{"compound": "the gas-phase oxidative addition Rh(C2H4)2(acac) + HF → RhH(C2H4)2(acac)F", "system": "acac: acetylacetonate", "method": "ωB97M-V//ωB97X-D3(BJ)", "remark": "this method missed its lab check on transition metals' reaction enthalpies", "298 K reaction enthalpy [kJ/mol]": 54.1, "ΔG_rxn (100 °C, 1 bar) [kJ/mol]": 102.4, "ΔG_rxn (200 °C, 1 bar) [kJ/mol]": 115.5, "ΔG_rxn (300 °C, 1 bar) [kJ/mol]": 128.5, "ΔG_rxn (400 °C, 1 bar) [kJ/mol]": 141.5}
{"compound": "vapor-phase conversion of MoO(CH3)Cl3 and Al(CH3)3 into MoO(CH3)2Cl2 and Al(CH3)2Cl by exchange of ligands", "method": "CCSD(T)//ωB97X-D3(BJ)", "remark": "not checked against measurements", "298 K reaction enthalpy [kJ/mol]": -79.6}
{"compound": "the gas-phase silylation MoI4 + Si2H6 → Mo(SiH3)I3 + SiH3I", "method": "PBE0-D3(BJ)//ωB97X-D3(BJ)", "remark": "not checked against measurements", "298 K reaction enthalpy [kJ/mol]": 27.9}
{"compound": "gas-phase addition Mo((CH3)3CN)2Cl2 + CH3OH → Mo((CH3)3CNH)((CH3)3CN)(CH3O)Cl2", "method": "r²SCAN-D4//ωB97X-D3(BJ)", "remark": "not checked against measurements", "298 K reaction enthalpy [kJ/mol]": -64.0}
{"compound": "vapor-phase conversion of SiH2I2 and SiCl4 into SiHClI2 and SiHCl3 by exchange of ligands", "method": "PBE0-D3(BJ)//ωB97X-D3(BJ)", "remark": "not checked against measurements", "298 K reaction enthalpy [kJ/mol]": -1.4}
{"compound": "the gas-phase protolysis RuCl2(CO)3 + N2H4 → Ru(NH2NH)Cl(CO)3 + HCl", "method": "r²SCAN-D4//ωB97X-D3(BJ)", "remark": "the same calculation in ωB97M-V missed its lab check on transition metals' reaction enthalpies", "298 K reaction enthalpy [kJ/mol]": -49.5}
{"compound": "gas-phase insertion TaH3Cp2 + SiHCl → TaH2(SiH2Cl)Cp2", "method": "r²SCAN-D4//ωB97X-D3(BJ)", "remark": "the same calculation in ωB97M-V missed its lab check on transition metals' reaction enthalpies", "298 K reaction enthalpy [kJ/mol]": -271.8}
{"compound": "gas-phase conversion of RhF6 to Rh(CH3CH2O)F5 via protonolysis by CH3CH2OH with release of HF", "method": "PW6B95-D3(BJ)//ωB97X-D3(BJ)", "remark": "the same calculation in ωB97M-V missed its lab check on transition metals' reaction enthalpies; spin-contaminated; a ground state's spin is unsure; a species has a lower, rearranged form", "298 K reaction enthalpy [kJ/mol]": -136.3}
{"compound": "the gas-phase abstraction Ru(cod)(CO)3 + NH2 → Ru(cyclo[CH2CH2CHCHCH2CHCHCH])(CO)3 + NH3", "system": "cod: 1,5-cyclooctadiene", "method": "PW6B95-D3(BJ)//ωB97X-D3(BJ)", "remark": "the same calculation in ωB97M-V missed its lab check on transition metals' reaction enthalpies", "298 K reaction enthalpy [kJ/mol]": -101.6}
{"compound": "the gas-phase protolysis SiF(CH3)3 + HF → SiF2(CH3)2 + CH4", "method": "r²SCAN-D4//ωB97X-D3(BJ)", "298 K reaction enthalpy [kJ/mol]": -162.9}
{"compound": "vapor-phase conversion of MoBr4 and BCl3 into MoBr3Cl and BBrCl2 by exchange of ligands", "method": "CCSD(T)//ωB97X-D3(BJ)", "remark": "not checked against measurements", "298 K reaction enthalpy [kJ/mol]": 19.7}
{"compound": "gas-phase conversion of Mo(CH2CHCH2)4 to Mo(CH2CHCH2)3(HCOO) via protonolysis by HCOOH with release of CH3CHCH2", "method": "r²SCAN-D4//ωB97X-D3(BJ)", "remark": "the same calculation in ωB97M-V missed its lab check on transition metals' reaction enthalpies", "298 K reaction enthalpy [kJ/mol]": -99.8}
{"compound": "gas-phase oxidative addition Ru(CH3)Cp(CO) + GeH4 → RuH(GeH3)(CH3)Cp(CO)", "method": "r²SCAN-D4//ωB97X-D3(BJ)", "remark": "the same calculation in ωB97M-V missed its lab check on transition metals' reaction enthalpies", "298 K reaction enthalpy [kJ/mol]": -152.6}
{"compound": "vapor-phase conversion of SiH(OCH3)3 and SiH4 into SiH2(OCH3)2 and SiH3OCH3 by exchange of ligands", "method": "CCSD(T)//ωB97X-D3(BJ)", "remark": "not checked against measurements", "298 K reaction enthalpy [kJ/mol]": 36.5}
{"compound": "vapor-phase conversion of Al(C2H5)F2 and Zn(C2H5)2 into Al(C2H5)2F and Zn(C2H5)F by exchange of ligands", "method": "PW6B95-D3(BJ)//ωB97X-D3(BJ)", "remark": "not checked against measurements", "298 K reaction enthalpy [kJ/mol]": 74.3}
{"compound": "the gas-phase protolysis ZrF4 + H2O2 → Zr(OOH)F3 + HF", "method": "r²SCAN-D4//ωB97X-D3(BJ)", "remark": "the same calculation in ωB97M-V missed its lab check on transition metals' reaction enthalpies", "298 K reaction enthalpy [kJ/mol]": 26.4}
{"compound": "gas-phase conversion of In(NH2)2Cl to In(NH2)3 via protonolysis by NH3 with release of HCl", "method": "ωB97M-V//ωB97X-D3(BJ)", "298 K reaction enthalpy [kJ/mol]": 112.2, "ΔG_rxn (100 °C, 1 bar) [kJ/mol]": 115.0, "ΔG_rxn (200 °C, 1 bar) [kJ/mol]": 115.3, "ΔG_rxn (300 °C, 1 bar) [kJ/mol]": 115.3, "ΔG_rxn (400 °C, 1 bar) [kJ/mol]": 115.2}
{"compound": "vapor-phase conversion of BHCl2 and AlH3 into BH2Cl and AlH2Cl by exchange of ligands", "method": "PW6B95-D3(BJ)//ωB97X-D3(BJ)", "remark": "not checked against measurements", "298 K reaction enthalpy [kJ/mol]": -72.7}
{"compound": "gas-phase protolysis Ru(CH2CHCH2)2(cod) + HCOOH → Ru(CH2CHCH2)(HCOO)(cod) + CH3CHCH2", "system": "cod: 1,5-cyclooctadiene", "method": "PW6B95-D3(BJ)//ωB97X-D3(BJ)", "remark": "the same calculation in ωB97M-V missed its lab check on transition metals' reaction enthalpies", "298 K reaction enthalpy [kJ/mol]": -27.2}
{"compound": "vapor-phase conversion of NbH2Cl3 and AlH3 into NbH3Cl2 and AlH2Cl by exchange of ligands", "method": "r²SCAN-D4//ωB97X-D3(BJ)", "remark": "not checked against measurements", "298 K reaction enthalpy [kJ/mol]": -27.7}
{"compound": "the gas-phase protolysis GeH4 + CH3C(O)OH → GeH3OC(CH3)(O) + H2", "method": "PBE0-D3(BJ)//ωB97X-D3(BJ)", "298 K reaction enthalpy [kJ/mol]": -16.9}
{"compound": "gas-phase protolysis Ru(CH2CHCH2)2(cod) + N2H4 → Ru(CH2CHCH2)(NH2NH)(cod) + CH3CHCH2", "system": "cod: 1,5-cyclooctadiene", "method": "PBE0-D3(BJ)//ωB97X-D3(BJ)", "remark": "the same calculation in ωB97M-V missed its lab check on transition metals' reaction enthalpies", "298 K reaction enthalpy [kJ/mol]": 14.0}
{"compound": "vapor-phase conversion of WH(O)2Cl and AlH3 into WH2(O)2 and AlH2Cl by exchange of ligands", "method": "r²SCAN-D4//ωB97X-D3(BJ)", "remark": "not checked against measurements", "298 K reaction enthalpy [kJ/mol]": -7.1}
{"compound": "gas-phase abstraction Ru(PhEt)(chd) + F → Ru(cyclo[C(CHCH3)CHCHCHCHCH])(chd) + HF", "system": "PhEt: ethylbenzene, chd: 1,3-cyclohexadiene", "method": "PBE0-D3(BJ)//ωB97X-D3(BJ)", "remark": "the same calculation in ωB97M-V missed its lab check on transition metals' reaction enthalpies", "298 K reaction enthalpy [kJ/mol]": -190.1}